First-principles data

## bare Cu(111) slab, reaction [C4H9O3P]H* + Hf(NMe2)4 → [C4H9O3P]Hf(NMe2)3* + HNMe2 (Hf(NMe2)4 = tetrakis(dimethylamido)hafnium) at a full inhibitor layer of butylphosphonic acid (bound by BuPO3H2 → PC4H10O3* + ½ H2; 5.4 per nm²), surface cell area 1.48 nm²
optB88-vdW//r²SCAN+rVV10 results
remark: not checked against measurements; from a constrained structure, not a true saddle
transition-state energy referenced to the reactants at infinite separation: 1.81 eV
energy barrier with respect to the adsorbed state: 2.56 eV

## amorphous Al$_2$O$_3$ with 7.2 OH/nm², reaction O-H* + Ru(EtCp)2 → O-Ru(EtCp)* + EtCpH (Ru(EtCp)2 = bis(ethylcyclopentadienyl)ruthenium) at a full inhibitor layer of bis(dimethylamino)dimethylsilane (bound by SiMe2(NMe2)2 + H* → SiC4H12N* + C2H7N; 1.8 per nm²), less one molecule per cell,, surface cell area 1.11 nm²
optB88-vdW//r²SCAN+rVV10 results
remark: not checked against measurements; an unconfirmed saddle; one patch of a glass that a learned potential made; the slab has a lower form
transition-state energy referenced to the reactants at infinite separation: 0.39 eV
energy barrier with respect to the adsorbed state: 1.82 eV
inhibitor-induced shift in transition-state energy (inhibited minus uninhibited surface, each at its best site): -0.15 eV

## hydroxylated monoclinic ZrO$_2$(-111) facet bearing 4.5 bridging OH groups per square nanometer, reaction O-H* + HfCpCl3 → O-Hf(C5H5)Cl2* + HCl (HfCpCl3 = trichloro(cyclopentadienyl)hafnium), surface cell area 1.33 nm²
optB88-vdW//r²SCAN+rVV10 results
remark: r2SCAN+rVV10 missed its lab check on barriers; a higher saddle may lie on the way; an unconfirmed saddle
transition-state energy referenced to the reactants at infinite separation: -1.33 eV

## amorphous SiO$_2$ with 4.1 OH/nm², reaction [C2H3O2]* + Hf(NEtMe)4 → NEtMe* + [C2H3O2]Hf(NEtMe)3 (Hf(NEtMe)4 = tetrakis(ethylmethylamido)hafnium) at a full inhibitor layer of acetic acid (bound by AcOH + OH* → C2H3O2* + H2O; 3.4 per nm²), less one molecule per cell,, surface cell area 1.45 nm²
optB88-vdW//r²SCAN+rVV10 results
remark: not checked against measurements; from a constrained structure, not a true saddle; one patch of a glass that a learned potential made; the slab has a lower form
transition-state energy referenced to the reactants at infinite separation: -0.66 eV
energy barrier with respect to the adsorbed state: 0.56 eV

## bare Mo(110), reaction Mo(CO)6 → Mo(CO)5* + CO* at a full inhibitor layer of 1,3-dimethylimidazol-2-ylidene (bound by IMe → C5H7N2* + ½ H2; 2.6 per nm²), less one molecule per cell,, 1.54 nm² cell
rev-vdW-DF2//r²SCAN+rVV10 results
remark: not checked against measurements; from a constrained structure, not a true saddle
transition-state energy referenced to the reactants at infinite separation: -4.28 eV
inhibitor-induced shift in transition-state energy (inhibited minus uninhibited surface, each at its best site): 0.34 eV

## amorphous Si3N4 with 4.3 NH2 and 4.3 NH per nm², reaction Ta(NtBu)(NMe2)3 → TaC10H27N4* (in which the surface's N-Si bond parts; Ta(NtBu)(NMe2)3 = (tert-butylimido)tris(dimethylamido)tantalum), 1.16 nm² cell
ωB97M-V//r²SCAN+rVV10 results
remark: r2SCAN+rVV10 missed its lab check on barriers; its edge-sharing tetrahedra may be unusually reactive; one patch of a glass that a learned potential made; the slab has a lower form
transition-state energy referenced to the reactants at infinite separation: -0.05 eV

## bare Ru(0001) slab, reaction [C5H6O2]H* + Ti(NMe2)4 → [C5H6O2]Ti(NMe2)3* + HNMe2 (Ti(NMe2)4 = tetrakis(dimethylamido)titanium) at a full inhibitor layer of acetylacetone (enol) (bound by Hacac → C5H7O2* + ½ H2; 2.5 per nm²), less one molecule per cell,, surface cell area 1.57 nm²
r²SCAN+rVV10 results
remark: not checked against measurements
transition-state energy referenced to the reactants at infinite separation: -1.06 eV
reaction energy from the separated reactants to the adsorbed products: -1.32 eV
ΔE$_{rxn}$ (separated reactants → separated products): -1.32 eV

## clean Si(001)-2×1, reaction AsH3(g) → AsH2* + H* (dissociative adsorption; AsH2 goes to the Ga atom and H to the Si atom) at the two atoms of one dimer (bare Si and bare Ga), 2.36 nm² cell
r²SCAN+rVV10 results
remark: this method missed its lab check on barriers; a lower path may exist
apparent barrier referenced to separated reactants: 0.03 eV
reverse barrier height E$_b$,rev: 1.76 eV

## amorphous HfO$_2$ with 6.7 OH/nm², reaction [C6H13S]* + HfCl4 → Cl* + [C6H13S]HfCl3 at a full inhibitor layer of hexanethiol (bound by HexSH + OH* → C6H13S* + H2O; 4.2 per nm²), less one molecule per cell,, surface cell area 1.19 nm²
rev-vdW-DF2//r²SCAN+rVV10 results
remark: not checked against measurements; a lower path may exist; from a constrained structure, not a true saddle; one patch of a glass that a learned potential made; the products lie above the transition state; the top may be a constrained point on the way into the layer
transition-state energy referenced to the reactants at infinite separation: -0.30 eV

## clean TiN(100), reaction [C2H5O]* + Mo(PhEt)2 → [C2H5O]Mo(PhEt)* + PhEt (Mo(PhEt)2 = bis(ethylbenzene)molybdenum) at a full inhibitor layer of ethanol (bound by EtOH → C2H5O* + ½ H2; 6.7 per nm²), surface cell area 1.78 nm²
rev-vdW-DF2//r²SCAN+rVV10 results
remark: not checked against measurements; from a constrained structure, not a true saddle
transition-state energy referenced to the reactants at infinite separation: 3.08 eV

## bare W(110) slab, reaction [C4H11O3Si]H* + HfCl4 → [C4H11O3Si]HfCl3* + HCl at a full inhibitor layer of butyltrihydroxysilane (bound by Si(nBu)(OH)3 → SiC4H11O3* + ½ H2; 5.4 per nm²), surface cell area 1.48 nm²
rev-vdW-DF2//r²SCAN+rVV10 results
remark: not checked against measurements; from a constrained structure, not a true saddle
transition-state energy referenced to the reactants at infinite separation: 1.59 eV
energy barrier with respect to the adsorbed state: 1.93 eV

## hydrogenated amorphous silicon carbonitride (SiCN:H) with 39% H (modelled as Si36N22C28H54), reaction Si-N + NH3 → Si-NH2 + H-N of one molecule with one Si-N bond, lowest found in a search over such bonds
r²SCAN on r²SCAN+rVV10 geometries results
remark: barely checked against measurements; the glass is a bond-switching model; probably about 0.2 eV too low, to judge by coupled cluster on molecules
energy of the transition state with respect to the separated reactants (free molecule and glass): 0.95 eV